First-principles data

- polar Pca2_1 Hf0.5Zr0.5O2(001) slab between the Ti faces of two TiN(111) electrodes shorted together, 8 cation planes thick, ordered alloy, rock-salt TiN strained to fit the film, abrupt single-domain model, polarization counted from cubic fluorite, polarized from bottom to top, with one added H atom between cation planes 3 and 4 from the bottom, one per 79 Å², neutral cell, planes counted from the interface that the polarization points away from: r2SCAN+rVV10 (remark: not checked against measurements; the film became distorted at an interface) out-of-plane polar cation–anion displacement δ_z in cation plane 2 0.20 angstrom, out-of-plane polar cation–anion displacement δ_z in cation plane 3 0.24 angstrom, out-of-plane polar cation–anion displacement δ_z in cation plane 4 0.30 angstrom, out-of-plane polar cation–anion displacement δ_z in cation plane 5 0.29 angstrom, out-of-plane polar cation–anion displacement δ_z in cation plane 6 0.29 angstrom, out-of-plane polar cation–anion displacement δ_z in cation plane 7 0.20 angstrom
- Mo/o-Hf0.5Zr0.5O2/Mo stack in short circuit ((001)-oriented Pca2_1 film, (110)-oriented metal), 8 cation planes thick, ordered alloy, bcc Mo strained to fit the film, abrupt single-domain model, polarization counted from cubic fluorite, with Pt in place of the metal of the electrode's first plane at its top interface, polarized away from the top interface, planes counted from the interface that the polarization points away from: r2SCAN+rVV10 (remark: not checked against measurements; an electrode reconstructed) out-of-plane polar cation–anion displacement δ_z in cation plane 2 0.24 angstrom, out-of-plane polar cation–anion displacement δ_z in cation plane 3 0.26 angstrom, out-of-plane polar cation–anion displacement δ_z in cation plane 4 0.26 angstrom, out-of-plane polar cation–anion displacement δ_z in cation plane 5 0.26 angstrom, out-of-plane polar cation–anion displacement δ_z in cation plane 6 0.26 angstrom, out-of-plane polar cation–anion displacement δ_z in cation plane 7 0.25 angstrom
- W/o-ZrO2/W stack in short circuit ((001)-oriented Pca2_1 film, (110)-oriented metal), 8 cation planes thick, bcc W strained to fit the film, abrupt single-domain model, polarization counted from cubic fluorite, with 1/2 F added for each outermost cation at its top interface, polarized away from the top interface, planes counted from the interface that the polarization points away from: r2SCAN+rVV10 (remark: not checked against measurements) out-of-plane polar cation–anion displacement δ_z in cation plane 2 0.30 angstrom, out-of-plane polar cation–anion displacement δ_z in cation plane 3 0.32 angstrom, out-of-plane polar cation–anion displacement δ_z in cation plane 4 0.32 angstrom, out-of-plane polar cation–anion displacement δ_z in cation plane 5 0.32 angstrom, out-of-plane polar cation–anion displacement δ_z in cation plane 6 0.33 angstrom, out-of-plane polar cation–anion displacement δ_z in cation plane 7 0.33 angstrom